Simulation summary

Q: What does r2SCANh give for orthorhombic Ba$_{2}$GeO$_{4}$ in Pnma?
A: The volume is 17 Å³ per atom.

Q: What does the Boltzmann equation for a metal (on r2SCAN's electron-phonon coupling, with PBEsol's spin-orbit correction) give for orthorhombic ordered Hf$_{0.5}$Ti$_{0.5}$Ge$_{2}$ in F222 (spin-orbit: if heavy)?
A: The phonon-limited resistivity at 300 K is 16.48 μΩ cm, the phonon-limited resistivity at 300 K along the best direction in r2SCAN, with any correction for spin-orbit coupling is 15.44 μΩ cm, the ratio of the highest to the lowest resistivity by direction in r2SCAN, with any correction for spin-orbit coupling is 1.16, the mean free path of electrons at 300 K in r2SCAN, with any correction for spin-orbit coupling is 9.2 nm, the Drude lifetime of the electrons at 300 K in r2SCAN, with any correction for spin-orbit coupling is 10.5 fs and the resistivity at 300 K of a square wire 8 nm wide in r2SCAN, with any correction for spin-orbit coupling is 29.2 μΩ cm.

Task: estimate the PET-OMAD, anharmonic (SCPH), static frequency at 300 K, on a structure that the potential relaxed and DFT didn't result for orthorhombic Sr$_{3}$As$_{4}$ in Fdd2 (temperature: 300).
Answer: static frequency of the lowest optical mode at Γ at 300 K by SCPH in a learned potential 53 cm⁻¹

Task: estimate the r2SCAN+rVV10 result for triclinic Al$_{3}$Y$_{3}$La$_{3}$LiSe$_{14}$ in P1.
Answer: bulk modulus 55 GPa

Task: estimate the derived from displacements and Berry phases for the dielectric response (r2SCAN+U) result for rhombohedral NiBa$_{3}$O$_{4}$ in R$\bar{3}$.
Answer: lowest polar vibration 69 cm⁻¹

Task: estimate the r2SCAN result for hexagonal NbTa$_{2}$N$_{3}$ in P$\bar{6}$2m.
Answer: shear modulus 193 GPa and Young's modulus 483 GPa

Task: estimate the PBEsol, with HSE06's band energies result for Ag2BeGeSe4 in I-4 (carriers: electrons).
Answer: acoustic phonons' share of the electrons' resistance, to the nearest 5% 5 % and electrons' density-of-states mass on HSE06's bands 0.16 mₑ

Task: estimate the HSE06 result for orthorhombic YAsSe in Cmce.
Answer: computed band gap 0.0 eV

Task: estimate the r2SCAN result for Li3Ho4F15 in Pmma.
Answer: volume 13 Å³ per atom

Q: What does r2SCAN+rVV10, from the Fermi surface give for orthorhombic Sr$_{3}$Li$_{2}$Ge$_{3}$ in Cmcm?
A: The mean plasma frequency is 2.27 eV.

Q: What does r2SCAN+D4 give for monoclinic YCI in C2/m?
A: The net magnetic moment is 0.0 μB per atom.

Task: estimate the PBEsol result for rhombohedral Th$_{2}$N in R$\bar{3}$m.
Answer: formation energy -0.9 eV per atom

Task: estimate the r2SCAN result for trigonal Be$_{15}$Pd$_{2}$Li in P3m1.
Answer: formation energy -0.2 eV per atom

Task: estimate the Meep, on r2SCAN with the gap of HSE06 result for triclinic Ga$_{3}$In$_{3}$TeSe$_{5}$Cl$_{6}$ in P$\bar{1}$.
Answer: wire grid's extinction ratio at 193 nm 46.4 dB and wire grid's transmittance at 193 nm 27 %

Task: estimate the HISS result for 3C-SiC in F$\bar{4}$3m.
Answer: computed band gap by HISS 2.75 eV and computed excess of the least direct gap over the band gap by HISS 3.70 eV
In the lab, it shows a band gap of 2.3 eV (β (cubic, 3C)).

Q: What does HSE06 give for hexagonal Na$_{2}$O$_{2}$ in P6$_{3}$/mmc?
A: The computed least direct gap is 3.77 eV.

Q: What does r2SCAN give for ScTiN2 in P63/mmc?
A: The volume is 10 Å³ per atom.

Task: estimate the perturbation theory (r2SCAN) result for CuSbTe2 in P3m1 (temperature: 300, bands: hse06, carriers: holes, doping: 19).
Answer: electronic permittivity, as AMSET was given it 34.0

Task: estimate the r2SCAN result for tetragonal Ni$_{2}$La$_{3}$N$_{3}$ in I4/mmm.
Answer: net magnetic moment 0.0 μB per atom

Q: What does r2SCAN give for Pb4Sn2TaAsO13 in Pc?
A: The density is 8.82 g/cm³, the energy above competing phases is 36 meV/atom and the cohesive energy is 4.93 eV/atom.

Q: What does Boltzmann equation in r2SCAN give for hexagonal Ta$_{7}$LuO$_{19}$ in P$\bar{6}$c2?
A: The mean width of the phonons, as a share of their frequency, in r2SCAN at 300 K is 5.5 %.

Task: estimate the r2SCAN result for orthorhombic Sn$_{3}$Ir$_{2}$Co in Amm2.
Answer: bulk modulus 146 GPa

Task: estimate the r2SCAN result for rhombohedral MgMnC$_{2}$N$_{4}$ in R$\bar{3}$m.
Answer: density 2.97 g/cm³, energy above competing phases 7 meV/atom and cohesive energy 5.44 eV/atom

Q: What does r2SCAN give for tetragonal Be$_{2}$Pt$_{2}$Li in I4/mmm?
A: The net magnetic moment is 0.0 μB per atom.